Calculated properties

With HSEsol, we obtain for Sn substituting for W (site 2 of 3) in TaW3N4 in Pmm2 (1 in 12) a density of electronic states g(E) within roughly 0.4 eV on either side of the Fermi level of 0.230 states/eV per atom.
With EV93, we obtain for the Pᵢ⁰ defect in In₃AlP₂Sb₂ in Cmm2 (32-atom cell) a cell spin magnetic moment of 1 Bohr magnetons and a maximum site-projected spin moment of 0.164 Bohr magnetons.
With PBEsol, we obtain for the V(Au)⁰ defect (next to 1 Au, 1 In and 6 Sn) in AuCuInSn₃ in P3m1 (36-atom cell) a density of electronic states g(E) within roughly 0.4 eV on either side of the Fermi level of 0.416 states/eV per atom.
Calculations on the Ga(P)⁰ defect (site 1 of 5) in Ga₆P₅Sb in P3m1 (48-atom cell, from the pure elements) with r2SCAN+rVV10 (remark: doubtful) yield a defect formation enthalpy ΔH_f of 1.58 eV.
Calculations on a 2D sheet of AsSe₂ in C2 (2 layers) with LDA (remark: doubtful) yield an IP of 5.36 eV.
Calculations on the (100) surface of Fe5Ga in Cmmm (5.9 Å film) with HSE12 yield a density of electronic states g(E) within roughly 0.2 eV on either side of the Fermi level of 0.264 states/eV per atom, a spin polarization around the Fermi energy of -9.44 % and a maximum site-projected spin moment of 3.302 Bohr magnetons.
With PBEsol, we obtain for TiWNi₂Si₂ in P2₁/m a volume per atom of 12.6 Å^3/atom.
Calculations on SnHg₃Se₄ in I4̄2m with HSE06 yield an a of 6.333 Å, a unit-cell parameter c of 12.62 Å, a density ρ of 6.799 g cm⁻³, an average distance from each atom to its closest neighbor of 2.715 Å and an average distance between Hg and its 4 nearest neighbours of 2.695 Å.
With HSE03, we obtain for the Nᵢ⁰ defect in WAlN₂ in P3m1 (32-atom cell) a density of electronic states g(E) within roughly 0.4 eV on either side of the Fermi level of 0.142 states/eV per atom.
With PET-OMat-S (machine-learned potential), we obtain for Ti₄CdCu in Pmmn an isotropic shear modulus μ (Hill approximation) of 45.54 GPa, a Hill-averaged Young's modulus of 119.7 GPa, a frequency of the highest optical mode at Γ in the computed cell of 306.2 cm-1, a Poisson's ratio from the Hill-averaged bulk and shear moduli of 0.314, a polycrystalline P-wave velocity of 5.294 km s⁻¹ and a S-wave velocity of the polycrystalline material of 2.758 km s⁻¹.
With HSEsol, we obtain for the (101̄0) Y₃CBi surface in P6₃/mmc (5.8 Å film) a density of electronic states g(E) within roughly 0.2 eV on either side of the Fermi level of 0.408 states/eV per atom.
With r2SCAN, we obtain for the Pt(Ni) defect in HfZrNi₂Ge₄ in P4mm (1 in 8) a density of electronic states g(E) within roughly 0.4 eV on either side of the Fermi level of 0.585 states/eV per atom.